At the GFN1-xTB (tight binding) level, Ga2PAs (P3m1) (+3% biaxial strain in the (0001) plane) shows a volume of 24.2 Å³ per atom.